First-principles data

La<sub>2</sub>AuAl<sub>7</sub> intermetallic (space group P4mm), neutral La monovacancy (next to 16 Al), 40-atom host supercell, chemical potentials taken from the elemental phases | SevenNet-0 (machine-learned potential) | formation energy E<sub>f</sub>: 3.1 eV
vanadium silver oxide V<sub>2</sub>AgO<sub>6</sub> (space group P-1), (100) surface, 3.5 Å thick film | GGA-PBEsol (remark: doubtful) | magnetization M: 0.1 Bohr magnetons per atom
uranium germanide UGe<sub>3</sub> (space group Pm-3m), (111) surface, 4.8 Å thick film | mBEEF (remark: doubtful: it includes the strain energy of another functional's geometry) | specific surface energy: 1.4 J m⁻²
calcium bismuth fluoride Ca<sub>2</sub>BiF (space group P4/nmm) | HSEsol+SOC | calculated E<sub>g</sub>: 1.0 eV
CaMg<sub>2</sub>Rh intermetallic (space group Pnma), substitutional Al on the Mg site, 1 of 16 replaced | GGA-PBEsol | D(E) averaged from about 0.4 eV below to about 0.4 eV above E<sub>F</sub>: 0.494 states/eV per atom
Mg<sub>3</sub>Y<sub>4</sub>Ir intermetallic (space group P4/mmm), substitutional Lu on the Y site (14-fold site), 1 of 16 replaced | r²SCAN | D(E) averaged from about 0.4 eV below to about 0.4 eV above E<sub>F</sub>: 0.746 states/eV per atom
monoclinic CoBaTe2O8(100) surface (space group C2/m, no. 12), thickness t = 12.7 Å | r²SCAN | ionization energy: 5.2 eV
ordered Sn<sub>0.125</sub>Si<sub>0.875</sub>C (space group C2) | GGA-PBEsol | calculated maximum gap around the Fermi energy: 1.395 eV | calculated energy of the lowest unoccupied state relative to the highest occupied state: 1.395 eV
NiAuIn<sub>4</sub> intermetallic (space group P4/mmm), neutral H interstitial defect, 24-atom host supercell, chemical potentials taken from the elemental phases | HSE (remark: doubtful: it includes the strain energy of another functional's geometry) | formation energy E<sub>f</sub>: 0.4 eV
Sr2ZnPAs (space group Cmc21) | HSE | calculated E<sub>g</sub>: 1.2 eV
FeRh<sub>2</sub>Al<sub>8</sub> intermetallic, slab model of the (001) surface, thickness t ≈ 11 Å (ordered-cell indices), In substitution at the outermost Al sites | SCAN+rVV10 | D(E) averaged from about 0.2 eV below to about 0.2 eV above E<sub>F</sub>: 0.234 states/eV per atom
Ir<sub>5</sub>AuZn<sub>6</sub> intermetallic (space group Immm), neutral Ir monovacancy (site 1 of 3), 24-site supercell | r²SCAN | average outward breathing displacement of the defect's nearest neighbours: -0.092 Å | largest atomic shift in the host crystal: 0.139 Å
Pd<sub>4</sub>Cd<sub>4</sub>Ag intermetallic (space group Imm2) | MACE-MPA-0 (machine-learned potential) | polycrystalline transverse sound velocity: 1.717 km/s | θ<sub>D</sub> from elastic constants: 220.3 K
titanium iridium silicide TiIrSi (space group P31m), neutral antisite Ti on the Ir sublattice, 27-atom host supercell, chemical potentials taken from the elemental phases | r2SCAN+SOC (remark: doubtful: it includes the strain energy of another functional's geometry) | formation energy E<sub>f</sub>: 1.1 eV
zirconium germanide ZrGe (space group Cmcm), (010) surface, 20.1 Å thick film | HSE (remark: doubtful: it includes the strain energy of another functional's geometry) | specific surface energy: 1.6 J m⁻²
lanthanum yttrium tin oxide La<sub>2</sub>Y<sub>4</sub>Sn<sub>3</sub>O<sub>2</sub> (space group I4/mmm), neutral antisite Y on the Sn sublattice (8-fold site), 33-atom host supercell, chemical potentials taken from the elemental phases | r²SCAN | formation energy E<sub>f</sub>: 6.2 eV
ScHfN2 (space group R-3m) | rMS-RPBEl | D(E) averaged from about 0.2 eV below to about 0.2 eV above E<sub>F</sub>: 0.222 states/eV per atom | mean Fermi speed: 8.784 10⁵ m/s
Al<sub>3</sub>GaS<sub>2</sub>Se<sub>4</sub> (space group P1) | HSE (remark: doubtful: it includes the strain energy of another functional's geometry) | ΔH<sub>mix</sub> relative to Ga<sub>2</sub>SSe<sub>2</sub> (Imm2) and Al<sub>2</sub>SSe<sub>2</sub> (Imm2): 1.276 meV per atom
B-type Sc<sub>2</sub>O<sub>3</sub> (space group C2/m), substitutional Na on the Sc site (site 3 of 3), 1 of 12 replaced | vdW-DF-cx (remark: doubtful: it includes the strain energy of another functional's geometry) | substitutional energy: 9.2 eV
hafnium oxide Hf<sub>3</sub>O (space group P6<sub>3</sub>22), (11-20) surface, 13.8 Å thick film | r²SCAN | ⟨d<sub>NN</sub>⟩: 2.225 Å | distance between the top and bottom atomic planes of the slab: 12.60 Å | minimum atomic pair distance r<sub>min</sub>: 2.115 Å
orthorhombic antiperovskite Sr<sub>3</sub>SiO(100) surface, 10.6 Å thick film | r2SCAN+rVV10 | specific surface energy: 0.8 J m⁻²
Na2HSI (space group P-1) | r²SCAN | calculated maximum gap around the Fermi energy: 4.212 eV | calculated energy of the lowest unoccupied state relative to the highest occupied state: 4.212 eV
magnesium mercury sulfide MgHg<sub>2</sub>S<sub>3</sub> (space group Cmc2<sub>1</sub>), (100) surface, 18.4 Å thick film | N12 (remark: doubtful: it includes the strain energy of another functional's geometry) | specific surface energy: 0.1 J m⁻²
cadmium tantalum oxide CdTa<sub>2</sub>O<sub>6</sub> (space group C2/m) | MACE-MPA-0 (machine-learned potential) | E<sub>f</sub>: -2.7 eV atom⁻¹